Calculated properties

solution-phase reaction S(O)2(OH)(OOH) + Si(SiH3)4 → H2SO4 + Si(SiH3)3(OSiH3) (solvent: water), non-ionized species at 1 mol·L⁻¹ in pure water, solvent not modeled explicitly; ωB97M-V/SMD//B3LYP-D4 (remark: checked against only a few measurements); ΔrG(25 °C): -487.1 kJ mol⁻¹; ΔE_elec of reaction: -489.8 kJ mol⁻¹
aqueous reaction SiF3(Ge(GeH3)3) + H2O2 → SiF3(OGe(GeH3)3) + H2O, non-ionized species at 1 mol·L⁻¹ in pure water, solvent not modeled explicitly; ωB97M-V/C-PCM//B3LYP-D4 (remark: checked against only a few measurements); ΔrG(25 °C): -447.9 kJ mol⁻¹
aqueous reaction H14N6Si4 (SMILES N[Si]1(N)N[SiH2]N[SiH2]N[SiH2]N1) + H3PO4 → Si(NH2)2(OP(O)(OH)2)(NHSiH2NHSiH2NHSiH2NH2), non-ionized species at 1 mol·L⁻¹ in pure water, solvent not modeled explicitly; PBE0-D3(BJ)/SMD//B3LYP-D4 (remark: checked against only a few measurements); ΔrG(25 °C): -65.7 kJ mol⁻¹
the aqueous reaction B(NH2)2(NHB(OH)(NH2)) + H3PO4 → B(NH2)3 + P(O)(OH)2(OB(OH)(NH2)), undissociated molecules at 1 mol/L in pure water, no explicit solvent; ωB97M-V/SMD//B3LYP-D4 (remark: checked against only a few measurements); ΔrG(25 °C): -27.1 kJ mol⁻¹; ΔE_elec of reaction: -27.1 kJ mol⁻¹
solution-phase reaction Si(OH)2(NH2)2 + H2O2 → NH3 + Si(OH)2(NH2)(OOH) (solvent: water), non-ionized species at 1 mol·L⁻¹ in pure water, solvent not modeled explicitly; PBE0-D3(BJ)/SMD//B3LYP-D4 (remark: checked against only a few measurements); ΔrG(25 °C): -24.0 kJ mol⁻¹
the aqueous reaction HBr + Al(OH)2(NH2)(H2O) → NH3 + AlBr(OH)2(H2O), undissociated molecules at 1 mol/L in pure water, no explicit solvent; LC-ωPBE-D3(BJ)/SMD//B3LYP-D4 (remark: checked against only a few measurements); ΔrG(25 °C): -8.8 kJ mol⁻¹
solution-phase reaction Br2 + Al(OH)2(AsH2)(H2O) → AsH2Br + AlBr(OH)2(H2O) (solvent: water), non-ionized species at 1 mol·L⁻¹ in pure water, solvent not modeled explicitly; DLPNO-CCSD(T)/CBS//B3LYP-D4 plus ωB97M-V/SMD solvation (remark: checked against only a few measurements); ΔrG(25 °C): -263.1 kJ mol⁻¹
aqueous substitution reaction between H3PO4 and SiF3(OGa(OH)2(H2O)) yielding SiF3(OP(O)(OH)2) and Ga(OH)3(H2O), non-ionized species at 1 mol·L⁻¹ in pure water, solvent not modeled explicitly; ωB97M-V/SMD//B3LYP-D4 (remark: checked against only a few measurements); ΔrG(25 °C): 45.4 kJ mol⁻¹; ΔE_elec of reaction: 52.2 kJ mol⁻¹
solution-phase reaction HOCl + Si(OH)2(SiH3)2 → HCl + Si(OH)2(SiH3)(OSiH3) (solvent: water), non-ionized species at 1 mol·L⁻¹ in pure water, solvent not modeled explicitly; LC-ωPBE-D3(BJ)/SMD//B3LYP-D4 (remark: checked against only a few measurements); ΔrG(25 °C): -453.5 kJ mol⁻¹
solution-phase reaction SiF3(CH2NH2) + H2O → CH3(NH2) + SiF3(OH) (solvent: water), non-ionized species at 1 mol·L⁻¹ in pure water, solvent not modeled explicitly; DLPNO-CCSD(T)/CBS//B3LYP-D4 plus ωB97M-V/SMD solvation (remark: checked against only a few measurements); ΔrG(25 °C): -108.5 kJ mol⁻¹
the aqueous reaction HCl + Ti(OH)3(NHTiF3) → TiF3Cl + Ti(OH)3(NH2), undissociated molecules at 1 mol/L in pure water, no explicit solvent; PBE0-D3(BJ)/SMD//B3LYP-D4 (remark: checked against only a few measurements); ΔrG(25 °C): -83.8 kJ mol⁻¹
the aqueous reaction H2O2 + GeF(OH)(GeH3)2 → H2O + GeF(OH)(GeH3)(OGeH3), undissociated molecules at 1 mol/L in pure water, no explicit solvent; ωB97M-V/SMD//B3LYP-D4 (remark: checked against only a few measurements); ΔrG(25 °C): -375.8 kJ mol⁻¹; ΔE_elec of reaction: -391.2 kJ mol⁻¹
the aqueous reaction HF + SiF3(CH2F) → CH3F + SiF4, undissociated molecules at 1 mol/L in pure water, no explicit solvent; PBE0-D3(BJ)/SMD//B3LYP-D4 (remark: checked against only a few measurements; the continuum hydrates HF too weakly); ΔrG(25 °C): -127.9 kJ mol⁻¹
the aqueous reaction H3PO4 + Zn(OH)(SeH)(H2O)2 → Zn(OH)(OP(O)(OH)2)(H2O)2 + SeH2, undissociated molecules at 1 mol/L in pure water, no explicit solvent; ωB97M-V/C-PCM//B3LYP-D4 (remark: checked against only a few measurements); ΔrG(25 °C): 11.9 kJ mol⁻¹